{"compound": "hydroxylated (0001) surface of hexagonal La2O3 with 10.0 OH groups per nm²", "system": "C atom (in C4H10AlO; bonded to 3 H and Al) of the adsorbed product of the step O-H* + AlMe2(OiPr) → O-AlMe(OiPr)* + CH4, surface coverage 0.83 nm⁻²", "method": "r2SCAN+rVV10", "remark": "one of several forms of this termination; the surface is metastable, as it has a lower form; the product may have lower forms", "internuclear distance of the carbon-hydrogen bond [Å]": 1.10, "internuclear distance of the carbon-aluminum bond [Å]": 1.97, "height along the surface normal, measured from the adsorbate-free slab's topmost heavy atom [Å]": 2.3}
{"compound": "non-crystalline In-Ga oxide of metal composition In:Ga = 2:1", "system": "In atom (bonded to 6 O; 2.61 Å from the defect) at interstitial H (charge -1; as a hydroxyl; nearest metals In at 2.6 Å, In at 2.6 Å, In at 2.6 Å, Ga at 2.8 Å and In at 2.9 Å)", "method": "DFT-r2SCAN", "remark": "not checked against measurements; a learned potential made the glass; it may ionize in a larger cell; metals trap two of the electrons, and in HSE06 such forms are almost never as stable as charge +1; without the cell's charged background, about 0.2 eV higher per unit of positive charge; with the core hole its sign may differ", "In 1s XPS binding energy shift (initial-state approximation) referenced to the mean of all In sites in the defect-free film [eV]": -0.30, "initial-state In 1s core-level shift (CLS) from the same atom's binding energy in the pristine structure [eV]": -0.19}
{"compound": "Sn/Nb(110), single adatom at a close-packed step", "method": "transition-state theory on RPBE with PBEsol's prefactor", "remark": "the same calculation in r2SCAN+rVV10 missed its lab check on barriers; the slab's magnetism may be an artefact; the prefactor is assumed, and may be tenfold off", "per-path rate constant for interlayer exchange down the step at 25 °C [s⁻¹]": 780, "per-path rate constant for interlayer exchange down the step at 100 °C [s⁻¹]": 57000, "per-path rate constant for interlayer exchange down the step at 250 °C [s⁻¹]": 7.5e+06, "per-path rate constant for interlayer exchange down the step at 400 °C [s⁻¹]": 1.1e+08}
{"compound": "non-crystalline In-Zn oxide of metal composition In:Zn = 1:2", "system": "Zn atom (bonded to 4 O; 3.94 Å from the defect) at an O vacancy (charge 0; the missing O was bonded to 1 In and 3 Zn; nearest metals Zn at 1.5 Å, Zn at 1.7 Å, Zn at 1.8 Å, In at 2.8 Å and In at 2.9 Å)", "method": "LAK on r2SCAN geometries", "remark": "such values missed their lab check; a learned potential made the glass", "nuclear quadrupole coupling constant C_Q of ⁶⁷Zn [MHz]": 23.4}
{"compound": "amorphous In-Ga-Zn oxide (In:Ga:Zn = 3:1:1)", "system": "O atom (bonded to 3 In and 1 Zn; 3.81 Å from the defect) at interstitial H (charge -1; as a hydroxyl; nearest metals Zn at 2.3 Å, In at 2.5 Å, Zn at 2.5 Å, In at 2.7 Å and In at 3.0 Å)", "method": "DFT-r2SCAN", "remark": "such values missed their lab check; a learned potential made the glass; metals trap two of the electrons, and in HSE06 such forms are almost never as stable as charge +1", "¹⁷O QCC (C_Q) [MHz]": 1.69, "electric-field-gradient (EFG) asymmetry η": 0.82}
{"compound": "tetragonal (P4mm) PbTiO3(001) sandwiched between short-circuited Cu(001) electrodes", "system": "TiO2-terminated bottom, PbO-terminated top, 16 cation monolayers, fcc Cu electrodes strained to match the film, abrupt single-domain supercell, polarization pointing toward the top electrode", "method": "LDA on r2SCAN+rVV10 geometries", "remark": "the same calculation in HSE06 missed its lab check; the electrode is strained by up to 8.7%; a band edge is near the Fermi level in r2SCAN+rVV10, so carriers may spill into the film", "electron injection barrier at the electrode from which the polarization points away [eV]": 0.77, "electron Schottky barrier height with polarization pointing toward the interface [eV]": 0.07, "hole Schottky barrier height with polarization pointing away from the interface [eV]": 0.85, "depth of the valence-band maximum below the electrode Fermi level (P toward the interface) [eV]": 1.55}
{"compound": "Ga2O3 in the amorphous phase", "system": "H atom (neighbours Ga at 1.54 Å (which has 3 O); nearest O at 2.32 and 2.71 Å) at interstitial H (charge -1; as H on metal; nearest metals Ga at 1.5 Å, Ga at 2.6 Å, Ga at 3.4 Å, Ga at 3.4 Å and Ga at 3.5 Å)", "method": "DFT-r2SCAN", "remark": "such values missed their lab check, which had only other elements; a learned potential made the glass; usually not the lowest form at this charge", "²H quadrupole coupling constant C_Q [MHz]": 0.076, "electric-field-gradient (EFG) asymmetry η": 0.05}
{"compound": "Ge(001) with an overlayer of GeO2", "system": "Ge atom (bonded to 4 Ge at 2.48 to 2.59 Å; 1.3 Å into the Ge from the interface) in a stack", "method": "DFT-HSE06", "remark": "one small model of the interface", "ground-state intrinsic atomic orbital (IAO) charge on the germanium atom [e]": -0.04}
{"compound": "(2×2)-O/Ru(0001), 0.25 ML in hcp hollow sites", "system": "band of the symmetric C-H stretch of CH3 bonded to Pt (2 modes per cell) at the reacting site after the step Pt(MeCp)Me3 → Pt(MeCp)Me2* + Me*, supercell cross-section 1.0 nm²", "method": "DFT-PBEsol", "remark": "the product may have lower forms", "average length of the stretching bonds [Å]": 1.105}
{"compound": "gaseous FeF(CO)4", "system": "name: tetracarbonylfluoroiron", "method": "binary-encounter-Bethe (BEB) theory on G0W0 levels//ωB97X-D3(BJ)", "remark": "not checked against measurements", "electron-impact TICS at 10 eV [Å²]": 0.171, "electron-impact TICS at 12 eV [Å²]": 0.556, "electron-impact TICS at 15 eV [Å²]": 1.40, "electron-impact TICS at 20 eV [Å²]": 3.87, "electron-impact TICS at 30 eV [Å²]": 8.99, "electron-impact TICS at 50 eV [Å²]": 14.2}
{"compound": "monoclinic (P21/c) Hf0.5Zr0.5O2 with Ca on 6.25% of the cation sites and compensating vacancies on 3.12% of the O sites", "system": "clamped to the polar phase's (001) plane at 0% biaxial strain, in its own lowest orientation, one quasi-random Hf15Zr15Ca2O62 cell", "method": "DFT-PBEsol", "remark": "not checked against measurements", "energy referenced to the polar Pca21 film [meV per formula unit]": -35.3}
{"compound": "body-centred cubic Mo(001) / N / body-centred cubic Mo(001) stack with N at 6.7 × 10¹⁴ cm⁻²", "system": "bottom layer named first, in-plane close-packed directions parallel", "method": "DFT-PBEsol", "remark": "the same calculation in r2SCAN missed its lab check; an idealized interface", "W_sep,min [J/m2]": 4.51}
{"compound": "V_N–H complex near the pseudomorphic Al0.25Ga0.75N/GaN(0001) interface", "system": "1.0 Å into the Al0.25Ga0.75N from interface 1, the Ga face, (0001), of GaN against Al0.25Ga0.75N", "method": "DFT-HSE06", "remark": "one site in one model; the passivant doesn't stay bonded at the defect; its depth differs with its charge; this method missed its lab check", "isotropic part of the 69Ga hyperfine tensor at the atom with the largest spin, charge state +3 [MHz]": 123.6}
{"compound": "an O vacancy with added 2 H near the interface of monoclinic HfO2(001) on amorphous SiO2", "system": "2.5 Å into the monoclinic HfO2 from interface 1", "method": "DFT-HSE06", "remark": "one site in one model; a metastable level; the passivant doesn't stay bonded at the defect; its depth differs with its charge; this method missed its lab check", "(+4/+3) charge transition level above the VBM of monoclinic HfO2 [eV]": 2.67, "(+3/+2) charge transition level above the VBM of monoclinic HfO2 [eV]": 1.42}
{"compound": "monoclinic Al7GaN8", "space_group": "#8", "system": "Mn in an interstitial position, ordered phase of the alloy", "method": "DD-RSH-CAM", "nearest-neighbour distance dNN of Mn (neighbour: N), charge -2 [Å]": 1.90}
{"compound": "α-quartz silicon dioxide", "space_group": "#154", "system": "pair made of S substituting for O and Sn substituting for Si, charge -1, spin 1/2, about C1 symmetry, nucleus: O with 2 Si at 1.61 Å, 3.33 Å from the atom with the most spin", "method": "DFT-HSE06", "¹⁷O principal hyperfine coupling constant (smallest in magnitude) [MHz]": -16.9, "¹⁷O A-tensor eigenvalue of intermediate magnitude [MHz]": -16.9, "largest-magnitude principal value of the ¹⁷O hyperfine tensor [MHz]": -22.0, "A_iso^core(¹⁷O) [MHz]": 0.92}
{"compound": "AlH2(acac) adsorbed on Al/Ru-terminated RuAl(110)", "system": "acac: acetylacetonate", "method": "rev-vdW-DF2", "ΔZPE of adsorption [eV]": 0.01, "q_Bader(ads) [e]": 0.56, "work function change upon adsorption at one adsorbate per 1.01 nm² [eV]": -1.41, "highest harmonic vibrational frequency of the adsorbate [cm-1]": 3120}
{"compound": "H–Si(110) (one H on each surface Si)", "system": "ordered monolayer of the alkene C10H20 (Si-H* + R-CH=CH2 → Si-CH2CH2R*, R = octyl), surface density 4.79 molecules per nm², 2 in each cell", "method": "rev-vdW-DF2", "number of gauche torsions along the tails, Ng [per cell]": 0, "avg. no. of bonds to substrate [per molecule]": 1, "average C–Si bond length (molecule–surface) [Å]": 1.92}
{"compound": "wurtzite GaN", "space_group": "P63mc", "system": "Mn on Ga's site next to Zn on Ga's site, charge +1, spin 1, about Cs symmetry, nucleus: Zn with 4 N at 1.99 to 2.18 Å, part of the defect, 3.24 Å from the atom with the most spin", "method": "DFT-HSE06", "remark": "the isotropic part lacks core polarization", "⁶⁷Zn isotropic hyperfine interaction A_iso [MHz]": 3.99, "axial component (A∥ − A_iso)/2 of the ⁶⁷Zn hyperfine tensor [MHz]": 0.23}
{"compound": "reaction Si3H8* → SiH3SiHSiH3* + H* on Si-terminated Mo3Si(110) precovered with 3.7 N(CH3)2 per nm²", "system": "cell cross-section 1.35 nm^2", "method": "harmonic transition-state theory on rev-vdW-DF2", "remark": "this method missed its lab check on clean surfaces' barriers; the layer rearranges into a higher form than its reference, and a lower one may exist; an adsorbate has partly split; the search may have missed a lower arrangement of the layer", "log10 kf(200 °C) in s⁻¹": 12.7, "log10 kf(300 °C) in s⁻¹": 12.8, "log10 kf(400 °C) in s⁻¹": 12.9, "log10 of the site-normalized backward rate constant in s⁻¹ at unit coverages, 300 °C": 8.5}
{"compound": "monoclinic zirconium oxide", "system": "pair made of F substituting for O and Si substituting for Zr, charge 0, spin 1/2, on the O site with 4 Zr at a mean 2.21 Å, about C1 symmetry, nucleus: Si with 3 O at 1.66 to 1.68 Å, part of the defect and with the most spin", "method": "r2SCAN on HSE06 geometries", "remark": "this charge is never the stable one", "Voronoi atomic spin population ρ [electrons]": 0.608}
{"compound": "Al_Cu substitutional defect at the Σ5(210)[001] STGB in fcc Cu", "system": "GB coverage: 1 Al/(0.14 nm²), loading: tension along the GB normal, T: 0 K, lateral lattice: fixed, bicrystal: 30 sites, min. width: 3.6 Å, GB spacing: 12 Å", "method": "RPBE", "remark": "not checked against measurements; usually a few % past an instability", "ideal tensile strength (maximum normal stress) [GPa]": 14.9}
{"compound": "molybdenite (molybdenum(IV) sulfide)", "space_group": "#194", "system": "Be substituting for Mo", "method": "DD-RSH-CAM", "E_CBM - E(2-/1-) [eV]": 0.44}
{"compound": "m-HfO2(001), bare and reconstructed, then with O replaced by 2 Cl at 5.7 per nm²", "system": "recoil ejection of HfCl4 from the surface, HfCl4 incl. shared ligands, outward surface-normal kick, 2 Hf-O, 3 Cl-Hf surface bonds, Hf 2.26 Å below the top atom, 1.06 nm² cell, 0 K", "method": "r2SCAN+rVV10 on r2SCAN geometries", "remark": "not checked against measurements", "unrelaxed binding energy of HfCl4 (cost of removal as a neutral unit, all atoms fixed) [eV]": 9.34}
{"compound": "polar o-Hf0.5Zr0.5O2 co-doped with cation-site Ta (12.5%) and anion-site N (6.25%)", "system": "fully relaxed Hf14Zr14Ta4O60N4 supercell, one special quasi-random structure", "method": "DFT-r2SCAN", "one third of the trace of the static dielectric tensor at fixed strain": 25.3, "static dielectric constant for E ∥ a (long axis), clamped cell": 21.9, "static relative permittivity εr along the b axis at constant strain": 26.8, "clamped static relative permittivity along the polar axis c": 27.3}
{"compound": "reactant complex of the gas-phase protolysis Ni(dmap)2 + CH3OH → Ni(CH3O)(dmap) + Hdmap", "system": "singlet; Hdmap: 1-dimethylamino-2-propanol, dmap: 1-dimethylamino-2-propoxide", "method": "ωB97X-D3(BJ)", "r(H–O) for the bond made in the reaction [Å]": 1.75, "H–O Mayer BO (bond made in the reaction)": 0.11}
{"compound": "cubic hafnium monocarbide", "space_group": "#225", "system": "Ni substituting for C, chemical-potential range limited by precipitation of the pure elements or by vacancies forming spontaneously, without other compounds as competing phases", "method": "RPBE on r2SCAN geometries", "remark": "not checked against measurements", "defect formation energy of dissolved Ni, Hf-rich chemical potentials, bulk Ni reference [eV]": 2.16, "defect formation energy of dissolved Ni, C-rich chemical potentials, bulk Ni reference [eV]": 3.28}
{"compound": "amorphous In-Ga oxide (In:Ga = 1:5)", "system": "O atom (bonded to 1 In and 2 Ga; 2.98 Å from the defect) at an O vacancy holding one H (charge +1; as H on metal; the missing O was bonded to 1 In and 2 Ga; nearest metals Ga at 1.6 Å, In at 2.3 Å, Ga at 2.7 Å, Ga at 2.9 Å and Ga at 3.2 Å)", "method": "DFT-r2SCAN", "remark": "such values missed their lab check; a learned potential made the glass; includes a lasting rearrangement of the glass", "¹⁷O QCC (C_Q) [MHz]": 6.46, "electric-field-gradient (EFG) asymmetry η": 0.29}
{"compound": "the gas-phase addition MoO2Cl2 + H2S → MoO(OH)(SH)Cl2", "method": "CCSD(T)//ωB97X-D3(BJ)", "remark": "not checked against measurements", "ΔH_rxn at 298 K [kJ/mol]": 32.3}
{"compound": "decomposition Al(CH3CH(CH2)CH3)2(EtCp)(a) → Al(CH3CH(CH2)CH3)2(a) + EtCp(a) on the (10-11) facet of Ni2Al3, Al-terminated", "method": "r2SCAN+rVV10//rev-vdW-DF2", "remark": "the same calculation in rev-vdW-DF2 missed its lab check; an adsorbate's ring lies on the surface, and has nearly left its metal", "Ea from the adsorbed reactant [eV]": 0.22}
{"compound": "adsorbate-free In0.5Ga0.5As(110)", "system": "etch step CH3F(g) → CH3 (on 1 As) + F (on 1 Ga) (CH3F breaking its C-F bond), supercell cross-section 1.46 nm²", "method": "r2SCAN+rVV10", "remark": "the alloy is an ordered stand-in; charges from the smooth valence density", "Bader charge of the reacting Ga atom at the transition state [e]": 0.91, "Bader charge of the reacting C atom at the transition state [e]": 0.11, "Bader charge of the reacting F atom at the transition state [e]": -0.66}
{"compound": "zb-Al0.75Sc0.25N:Zn,Hf with Zn on 2.08% and Hf on 2.08% of cation sites", "system": "fully relaxed Al34Sc12HfZnN48 supercell, one special quasi-random structure", "method": "HSE06 on r2SCAN+rVV10 geometries", "remark": "not checked against measurements", "energy difference from the wurtzite phase, E − E_wurtzite [meV per formula unit]": 110.2}